DFT results

compound; space group; system; theory; remark; result
hexagonal ZrB2; P6/mmm; substitutional Si impurity at the B site; optB86b-vdW on r2SCAN geometries; "not checked against measurements; may not be converged with the cell's size"; solution energy of Si relative to bulk Si and bulk B 2.17 eV
hexagonal V2AlC; P6_3/mmc; interstitial O, lowest-energy site, O coordinated by 3 Al and 2 V, O from H2O with H2 as by-product; RPBE on rescaled r2SCAN geometries; not checked against measurements; "heat of solution without zero-point correction -0.26 eV; ΔE_sol (with r2SCAN ZPE correction) -0.46 eV"
Ag atom inserted into amorphous Ru72B28; -; optimized from starting points in the largest free-volume pockets, avg. over sites; r2SCAN meta-GGA; "not checked against measurements; a learned potential made the glass"; "solution energy relative to bulk Ag 2.29 eV; E_sol at the saddle point of the easiest hop, referenced to bulk Ag 4.41 eV"
cubic PtAl2; Fm-3m; substitutional Mo impurity at the Pt site, chemical-potential range limited by precipitation of the pure elements or by vacancies forming spontaneously, without other compounds as competing phases; r2SCAN meta-GGA; not checked against measurements; "solution energy of Mo under Pt-rich conditions, relative to bulk Mo 4.73 eV; solution energy of Mo under Al-rich conditions, relative to bulk Mo 1.83 eV"
W2C; P-31m; O trapped at a vacancy of C, the lowest of the inequivalent C sites, O next to 4 W and 2 C, including the vacancy's formation, O taken from H2O with release of H2, removed C referred to the pure element; r2SCAN+rVV10 on rescaled r2SCAN geometries; not checked against measurements; "heat of solution without zero-point correction 1.28 eV; ΔE_sol (with r2SCAN ZPE correction) 1.10 eV"
La2Si2O7 in the amorphous state; -; one H2 molecule, min.-energy site, 1 cell, d(center–nearest atom) = 2.59 Å in pristine glass, min. contact d(H···O) = 2.36 Å; r2SCAN+rVV10; "not checked against measurements; a learned potential made the glass"; "incorporation energy E_inc (free-gas reference, negative means bound) -0.09 eV; change in zero-point energy on dissolution 0.12 eV"
cubic ScAl; Pm-3m; interstitial Ar, lowest-energy configuration, first shell of Ar: 2 Al + 4 Sc, host Al no longer on lattice sites, Ar chemical potential from Ar gas; r2SCAN+rVV10 on rescaled r2SCAN geometries; not checked against measurements; "heat of solution without zero-point correction 7.34 eV; ΔE_sol (with r2SCAN ZPE correction) 7.38 eV"
Pt atom inserted into amorphous WSi2; -; optimized from starting points in the largest free-volume pockets, avg. over sites; PBEsol on r2SCAN geometries; "not checked against measurements; a learned potential made the glass"; solution energy relative to bulk Pt -1.49 eV
Ta; Im-3m; interstitial Rh; r2SCAN meta-GGA; not checked against measurements; solution energy of Rh relative to bulk Rh 2.60 eV
TiAl3; I4/mmm; I trapped at a vacancy of Ti, I next to 3 Ti and 9 Al, one Al atom moved from its own site to a site of Ti, including the vacancy's formation, I taken from HI with release of H2, removed Ti referred to the pure element; r2SCAN+rVV10 on rescaled r2SCAN geometries; not checked against measurements; "heat of solution without zero-point correction 4.53 eV; ΔE_sol (with r2SCAN ZPE correction) 4.55 eV"
cubic RuSi; Pm-3m; bound He–vacancy pair, with the vacancy on the Si site,, He surrounded by 8 Ru and 6 Si, including the cost of creating the vacancy, relative to gas-phase He and pure elemental Si; r2SCAN meta-GGA; not checked against measurements; "heat of solution without zero-point correction 1.79 eV; zero-point-corrected energy of solution ΔE_sol 1.89 eV"
an extra Sb atom in amorphous Ta2N; -; relaxed from the largest voids, mean over sites; RPBE on r2SCAN geometries; "not checked against measurements; a learned potential made the glass; an estimate, as the glass settled further at some sites"; solution energy relative to bulk Sb 0.76 eV
hexagonal Ti; P6_3/mmc; Ir at a substitutional site; optB86b-vdW on r2SCAN geometries; not checked against measurements; solution energy of Ir relative to bulk Ir -1.24 eV
cubic NiAl; Pm-3m; substitutional Cd impurity at the Ni site; r2SCAN meta-GGA; not checked against measurements; solution energy of Cd relative to bulk Cd and bulk Ni 2.79 eV
B atom inserted into amorphous W39Si23N38; -; optimized from starting points in the largest free-volume pockets, avg. over sites; r2SCAN meta-GGA; "not checked against measurements; a learned potential made the glass"; solution energy relative to bulk B -0.09 eV
cubic Mo3Si; Pm-3n; interstitial S, energetically most favorable site, S supplied by H2S precursor, H2 given off; PBEsol on rescaled r2SCAN geometries; not checked against measurements; "heat of solution without zero-point correction 5.56 eV; ΔE_sol (with r2SCAN ZPE correction) 5.51 eV"
hexagonal Os; P6_3/mmc; K at a substitutional site; RPBE on r2SCAN geometries; not checked against measurements; solution energy of K relative to bulk K 8.02 eV
an extra Ir atom in amorphous Ga2O3; -; charge +3, Fermi level at mid-gap, mean over cells' lowest sites; HSE06 on r2SCAN geometries; "not checked against measurements; a learned potential made the glass; the glass settled further in some cells"; formation energy with μ_Ir set to the energy of an isolated Ir atom -6.23 eV
W atom inserted into amorphous Zr2Al2O7; -; charge state 0, averaged over the lowest-energy site in each cell; r2SCAN meta-GGA; "not checked against measurements; a learned potential made the glass; an electronic state is unsure"; "solution energy relative to bulk W 4.42 eV; formation energy with μ_W set to the energy of an isolated W atom -3.50 eV"
tetragonal MoSi2; I4/mmm; interstitial B, minimum-energy position, 4 Si and 4 Mo around B, α-B (rhombohedral) as the reservoir; r2SCAN+rVV10 on rescaled r2SCAN geometries; not checked against measurements; heat of solution without zero-point correction 2.08 eV
trigonal Ta2C; P-3m1; bound N–vacancy pair, with the vacancy on the C site,, nitrogen absorbed from gaseous N2 at a site bordered by 6 Ta, counting the cost of creating the vacancy by moving one C to its elemental phase; PBEsol on rescaled r2SCAN geometries; not checked against measurements; "heat of solution without zero-point correction -1.14 eV; ΔE_sol (with r2SCAN ZPE correction) -1.12 eV"
Ti atom inserted into amorphous Al3O3N; -; q = +2, EF = Eg/2 above the VBM, average of the lowest-energy sites of all cells; r2SCAN+rVV10 on r2SCAN geometries; "not checked against measurements; a learned potential made the glass"; "solution energy relative to bulk Ti -0.18 eV; formation energy with μ_Ti set to the energy of an isolated Ti atom -5.05 eV"
cubic HfN; Fm-3m; substitutional Sn impurity at the N site; optB86b-vdW on r2SCAN geometries; not checked against measurements; E_sol(Sn) vs. bulk Sn and N2 10.75 eV
cubic HfC; Fm-3m; substitutional Sn impurity at the C site; optB86b-vdW on r2SCAN geometries; not checked against measurements; defect formation energy of dissolved Sn, carbon chemical potential from diamond, Sn from its bulk 6.67 eV